- amorphous WO3 with 4.1 OH per nm² (a model of tungsten's native oxide), reaction C2H3O2* + H2O → AcOH + OH* at a full inhibitor layer of acetic acid (bound by AcOH + OH* → C2H3O2* + H2O; 3.4 per nm²), 1.46 nm² cell: r2SCAN+rVV10 (remark: one patch of a glass that a learned potential made; other bonds change too) d_O-W (new bond, product state) 1.74 Å